At the GGA-PBE level, CGe₂Mo₂Sn in P3m1 shows a density of 7.957 g/cm³, a mean distance to the nearest neighbour of 2.445 Å, a lattice constant a of 2.998 Å, a lattice constant c of 12.54 Å and a mean distance from the Mo site to its 4 nearest neighbours of 2.460 Å.

At the GGA-PBEsol level, BN₅Sc₂Y₂ in R3m shows a density of 5.157 g/cm³, a mean distance to the nearest neighbour of 2.212 Å, a lattice constant a of 3.206 Å, a lattice constant c of 37.83 Å and a mean distance from the B site to its 6 nearest neighbours of 2.063 Å.

According to GGA-PBE, Ir2NiCu in P-6m2 has a density of 15.79 g/cm³, a mean distance to the nearest neighbour of 2.611 Å, a lattice constant a of 2.690 Å, a lattice constant c of 8.504 Å and a mean distance from the Ir site to its 12 nearest neighbours of 2.661 Å.

According to GGA-PBE, CNb in P6₃/mmc has a density of 7.740 g/cm³, a mean distance to the nearest neighbour of 2.242 Å, a lattice constant a of 3.118 Å, a lattice constant c of 5.346 Å and a mean distance from the C site to its 6 nearest neighbours of 2.242 Å. In experiments on CNb (cubic, Fm-3m), the density is 7.82 g/cm³ (298 K).